Calculated properties

HfZrO4 [Pc], Rh on Hf's site, net spin 2 μB at charge +1 and 1 μB at charge 0 by r2SCAN (remark: the host also self-traps holes; such barriers missed their lab check, and real ones can be far lower) -> classical capture barrier from the configuration-coordinate curves (hole capture at charge 0) 0.00 eV, Marcus capture barrier (hole capture at charge 0) 0.01 eV
the transition state of the gas-phase protolysis TiCpCl3 + HBr → TiCpBrCl2 + HCl, singlet path by ωB97X-D3(BJ) -> magnitude of the imaginary frequency 282 cm-1, total Hirshfeld charge on the first reactant's atoms 0.00 e